Calculated properties

| Compound | Space group | Functional | Result | experimental value |
|---|---|---|---|---|
| palladium germanide (Pd3Ge) | I4/mcm, tetragonal | r2SCAN | calculated density 10.93 g cm⁻³; E_hull (compound itself excluded from the hull) 21 meV atom⁻¹; cohesive energy of the solid 4.46 eV/atom; electronic density of states at the Fermi level N(EF) 0.15 per eV per atom | - |
| manganese palladium gallium antimonide (Mn2Pd4GaSb) | R-3m, rhombohedral | r2SCAN | calculated density 9.63 g cm⁻³; E_hull (compound itself excluded from the hull) 44 meV atom⁻¹; cohesive energy of the solid 4.04 eV/atom; electronic density of states at the Fermi level N(EF) 0.38 per eV per atom | - |
| ordered Mg0.5Hg0.25Zn0.25Se | I-42m, tetragonal | r2SCAN+rVV10 | calculated density 5.09 g cm⁻³; E_hull (compound itself excluded from the hull) 26 meV atom⁻¹; cohesive energy of the solid 3.08 eV/atom | - |
| Sc3Ir2 intermetallic | P-3m1, trigonal | r2SCAN | calculated density 8.85 g cm⁻³; E_hull (compound itself excluded from the hull) 31 meV atom⁻¹; cohesive energy of the solid 6.20 eV/atom; electronic density of states at the Fermi level N(EF) 0.68 per eV per atom | - |
| TiCuIn | P63/mmc | r2SCAN | calculated density 7.50 g cm⁻³; E_hull (compound itself excluded from the hull) 58 meV atom⁻¹; cohesive energy of the solid 3.81 eV/atom; electronic density of states at the Fermi level N(EF) 0.71 per eV per atom | - |
| bismuth scandium telluride (BiScTe3) | P2/m, monoclinic | r2SCAN+rVV10 | calculated density 6.47 g cm⁻³; E_hull (compound itself excluded from the hull) 39 meV atom⁻¹; cohesive energy of the solid 3.67 eV/atom | - |
| Sr2CuIn3 intermetallic | Cm, monoclinic | r2SCAN | calculated density 5.89 g cm⁻³; E_hull (compound itself excluded from the hull) 50 meV atom⁻¹; cohesive energy of the solid 2.90 eV/atom; electronic density of states at the Fermi level N(EF) 0.60 per eV per atom | - |
| cubic neodymia | - | r2SCANh | calculated density 6.49 g cm⁻³ | density 6.63 g/cm³ (bixbyite) |